Calculated properties

Compound  Symmetry  Method  Remark  E_form [eV atom⁻¹]  experimental value
TaMo₂Ni  R-3m  r2SCAN meta-GGA  -  0.33  -
AsCu₃  Pm-3m  SevenNet-l3i5 (machine-learned potential)  -  0.05  AsCu3 (phase not stated): formation enthalpy -2.8 kcal/mol (298 K)
W₃Ag₂Ni  P4/mmm  HSE06 hybrid DFT  -  0.64  -
CaNbB₄  P6/mmm  HSE06 hybrid DFT  -  -0.56  -
Rb₂Pb₃Te₅  C2/m  vdW-DF-cx  -  -0.55  -
CaC₂N₂S₂  C2/c  r2SCAN meta-GGA  -  -0.58  -
Ca2MoAgO6  C2/m  optB88-vdW  -  -2.47  -
Ti₄CdC₂As  P-6m2  RPA@r²SCAN  -  -0.75  -
In₂AlSe₄  P-42c  r2SCAN meta-GGA  -  -0.68  -
Rb₂VBr₅  I4mm  PET-OMat-S (machine-learned potential)  -  -1.46  -
Al₂STe₂  C2/m  r²SCAN+D3(BJ)  -  -0.75  -
Sn6H16O4P2  P-1  rVV10  -  -0.20  -
HfTaSi  P-62m  r²SCAN+rVV10  doubtful: it includes the strain energy of another functional's geometry  -0.66  -
Ta2RhTe6  C2/m  rMS-RPBEl  doubtful: it includes the strain energy of another functional's geometry  -0.34  -
Mg₂SnZnSe₄  C2/m  r2SCAN meta-GGA  -  -0.90  -
HfZrPtCo  F-43m  r²SCAN+rVV10  -  -0.65  -
TiPt₃Au₂  Cmmm  r2SCAN meta-GGA  -  -0.50  -
PNO₂Cl₆  C2/m  r²SCAN+D3(BJ)  doubtful: it includes the strain energy of another functional's geometry  -0.45  -
CoCuIn  I4mm  MACE-MPA-0 (machine-learned potential)  -  0.20  -
AuTaH₆  R-3m  SevenNet-0 (machine-learned potential)  doubtful: it relaxed to a cell whose proportions differ from the given one's by over 8%  0.30  -
Sr₂Si₃O₈  C2/m  DFT (PBEsol)  -  -2.90  -
Pb₂Si₇C  R3m  r2SCAN meta-GGA  -  0.37  -
W₂N₃Br₃  Pm  MACE-MPA-0 (machine-learned potential)  doubtful: it includes the strain energy of another functional's geometry  -0.21  -
Al₅CoPd₃Pt  Pmm2  MACE-MPA-0 (machine-learned potential)  -  -0.83  -
C34H24Te2  C2/c  DFT-LDA  doubtful: it includes the strain energy of another functional's geometry  0.09  -
Sc₃Ir₂Ag₃  P-62m  DFT (PBEsol)  -  -0.52  -
U₃Si₂Ge₂  I4/mmm  r2SCAN meta-GGA  doubtful: it includes the strain energy of another functional's geometry  -0.18  -
Ti₃GaN  Cmcm  HSE06 hybrid DFT  -  -1.15  -
ordered Hf₀.₅Zr₀.₅Ta₀.₅Nb₀.₅Sn  Ama2  r2SCAN meta-GGA  -  -0.38  -
Pt2Ni2AgRu3  I4mm  DFT (PBEsol)  -  0.22  -
vanadium digermanide  I4/mmm  RPA@r²SCAN  -  -0.12  -
ZrPt₂Se₃Te₃  P3m1  rVV10  -  -0.50  -